Computed values

Crystal & Symmetry & Case & Theory & Result \\
\hline
La3Cu2O7 & I4/mmm & on the lattice of La3Pd2O7 & GGA-PBEsol & near-Fermi-level density of states (DOS, window half-width ≈ 0.4 eV) 0.214 states/eV per atom \\
ordered Sc$_{2}$Se$_{1.5}$Te$_{1.5}$ & R-3m & (0001)-plane biaxial strain: -1.5% & HSE06+D3 & lattice parameter a 3.924 angstrom; c lattice constant 59.98 angstrom; volumetric mass density 4.979 g/cc; average nearest-neighbor distance ⟨d$_{NN}$⟩ 2.745 angstrom; distance from scandium to the closest atom in its first coordination shell 2.601 angstrom; maximum first-shell Sc–neighbour separation r$_{max}$ 2.847 angstrom \\
osmium tetrachloride & Cmmm & - & rev-vdW-DF2 & computed E$_{gap}$ 0.29 eV \\
AgCu & P4/mmm & ε_[100] = -1%, uniaxial & BEEF-vdW & near-Fermi-level density of states (DOS, window half-width ≈ 0.2 eV) 0.296 states/eV per atom; strain energy 0.304 meV/atom; uniaxial tensile stress (negative in compression) -0.624 GPa \\
YScTe & P4/nmm & - & PET-MAD-S 1.6 (machine-learned potential) & enthalpy of formation -1.02 eV atom⁻¹ \\
HfZr4Zn5 & P4/mmm & - & r²SCAN & volume per atom 18.2 Å^3/atom \\
MoSeTe & Pm & -1.5% biaxial strain in the (001) plane, other dimensions held & r2SCAN+D3(BJ) & computed E$_{gap}$ 0.00 eV \\
perfluoropentacene & P2$_{1}$/c & - & rVV10 & hole effective mass m$_{h}$* harmonically averaged over directions 2.068 m_e \\